Computed values

crystal & symmetry & case & method & remark & γ_surf [J/m^2] \\
\hline
(010) ordered Zr0.4Ti0.6N surface & Immm & 8.8 Å thick & HISS & doubtful: it includes the strain energy of another functional's geometry & 1.56 \\